- SnSr6SiNF (space group F-43m, cubic): PET-MAD-S 1.6 (machine-learned potential) lowest optical phonon at the zone centre (negative if imaginary) -44.72 cm⁻¹
- Zn5Hg3S6Te2 (space group P3m1, trigonal), -0.5% uniaxial strain along [0001]: MACE-MPA-0 (machine-learned potential) volume 24.9 Å³/atom